First-principles data

crystal & space group & case & functional & remark & formation energy per atom [eV per atom] \\
\hline
ordered TiSnS$_{0.5}$Se$_{3.5}$ & Cm, monoclinic & freestanding sheet, 1 layer & HSE06+D3(BJ) & doubtful: it includes the strain energy of another functional's geometry & -0.67 \\
ordered In$_{0.25}$Ga$_{0.75}$Se$_{0.875}$S$_{0.125}$ & Cm, monoclinic & - & vdW-DF3-opt1 & doubtful: it includes the strain energy of another functional's geometry & -0.54 \\
Mn$_2$NbHf & Fm$\bar{3}$m, cubic & - & optB88-vdW & doubtful: it includes the strain energy of another functional's geometry & -0.17 \\
ZnCdMgS$_3$ & Imm2, orthorhombic & - & DFT-PBEsol & - & -0.95 \\
CoVSrP$_2$ & I$\bar{4}$m2, tetragonal & - & vdW-DF-cx & doubtful: it includes the strain energy of another functional's geometry & -0.87 \\
Sn$_4$PdNiRu$_2$Ta$_4$ & I$\bar{4}$, tetragonal & - & MACE-MPA-0 (machine-learned potential) & - & -0.14 \\
Hg$_3$SSe$_2$ & Cc, monoclinic & - & BEEF-vdW & doubtful: it includes the strain energy of another functional's geometry & -0.05 \\
Ag$_3$Ca$_2$BaO$_6$ & C2/m, monoclinic & - & LAK & doubtful: it includes the strain energy of another functional's geometry & -1.67 \\